First-principles data

the zinc cadmium vanadium oxide ZnCdV₂O₇ (C2/m) (C2 ordering, 67% unlike pairs) was studied in HSE06 hybrid DFT, where its calculated electronic band gap equals 3.64 eV.

Within revPBE, the lutetium scandium aluminum oxide Lu₂ScAlO₆ (I4/m) is found to have a calculated electronic band gap of 3.72 eV.

Al3PAs2 (Imm2) (on the lattice of Ga3PAs2) was studied in revPBE, where its calculated electronic band gap equals 1.46 eV.

Within DFT-LDA, ordered Ge₀.₅Si₀.₅O₂ (C2) (-0.75% biaxial strain parallel to (001)) is found to have a calculated electronic band gap of 3.91 eV.

Li7TaO6 (R3) (on the lattice of Li7BiO6) was studied in HSE06@PBE, where its calculated electronic band gap equals 6.31 eV.

Within revPBE, the copper scandium aluminum oxide Cu₂ScAlO₄ (C2/m) (under uniaxial strain of +1% in the [010] direction) is found to have a calculated electronic band gap of 2.03 eV.

the titanium molybdenum tin selenide TiMo₂SnSe₈ (C2/m) was studied in GGA-PBEsol, where its calculated electronic band gap equals 0.00 eV.

antifluorite Mg₂Ge (Fm3̄m) was studied in HSE06 hybrid DFT, where its calculated electronic band gap equals 0.55 eV. Measurements on Mg2Ge (Fm-3m) find a band gap of 0.54 eV (antifluorite, 298 K).